We ran r²SCAN on Sr2YCu2AlO7 (Ima2) (at 600 K) and found that its 50% thermal conductivity accumulation frequency is 75 cm⁻¹ and its 90% thermal conductivity accumulation frequency is 529 cm⁻¹. When LaPdCuAl5 intermetallic (No. 44) is calculated with r²SCAN, the temperature coefficient of resistivity at 300 K is 0.37 % per K, the ρ(77 K) is 2.9 μΩ cm, the 8 nm wire resistivity at 300 K along the best of three axes is 34 μΩ cm, the current-weighted average electron MFP ⟨ℓ⟩ at 300 K is 9.6 nm, the Drude relaxation time at 300 K is 12 fs and the Wiedemann–Franz electronic thermal conductivity at 300 K is 37 W m⁻¹ K⁻¹.